DFT results

Compound & System & Functional & Remark & Total Bader charge of the atoms that came from the gas (at the transition state) [e] & Total Bader charge of the atoms that came from the gas (with the products adsorbed) [e] \\
\hline
(101)-oriented α-cristobalite SiO$_2$ with 4.9 single surface silanol groups per square nanometer & etch step (*O)3GeF + H2O(g) → (*O)2GeF(OH) + *OH (H2O breaking the Ge-O back bond; Ge in place of the reacting Si atom), 1.63 nm² supercell & r2SCAN+rVV10 & charges from the smooth valence density & 0.07 & 0.09 \\
(0001) face of beta-Si$_3$N$_4$ carrying 6.0 NH$_2$ and 6.0 NH groups per square nanometer & etch step (*N)2(*NH)SiF + HF(g) → (*N)2SiF2···*NH2 (HF adding across the Si-N back bond (to *NH); biaxially strained by +2%), 1.56 nm² supercell & r2SCAN+rVV10 & charges from the smooth valence density & -0.26 & -0.36 \\